Calculated properties

Q: What does r²SCAN give for NNp2 [P-3m1]?
A: The ΔH_f is -1.0 eV per atom.

Task: estimate the r²SCAN result for HfN6Ta3 [P21/m].
Answer: ΔH_f -1.4 eV per atom

Task: estimate the r²SCAN result for NiRhCu2 [C2/m].
Answer: ΔH_f 0.1 eV per atom

Task: estimate the r²SCAN result for Ca2Mg5Y [I4/mmm].
Answer: ΔH_f -0.1 eV per atom

Task: estimate the r²SCAN+U result for As4Fe3Mg3O16 [P21/c].
Answer: ΔH_f -1.9 eV per atom

Task: estimate the r²SCAN result for LiGd2Ru [Fm-3m].
Answer: ΔH_f -0.2 eV per atom

Q: What does r²SCAN+rVV10 give for Br5HgPdRb [C2/c]?
A: The ΔH_f is -0.8 eV per atom.

Q: What does r²SCAN give for EuO4Pa [R-3m]?
A: The ΔH_f is -3.7 eV per atom.